Compound; Space group; System; Method; Calculated max. energy gap near E_F [eV]; Calculated gap between the highest occupied and lowest unoccupied levels [eV]
BrClLi2; R-3m; Cl_Br^× center, supercell of 28 atoms; revPBE+D3(BJ); 5.308; 5.308